First-principles data

Formula	Symmetry	Method	Mean separation ⟨d⟩ between selenium and its 2 closest neighbors [Å]
Te₇Se₂	P1	DFT-PBE	2.678
As₄S₄TeSe	Imm2	r2SCAN+D3(BJ)	2.492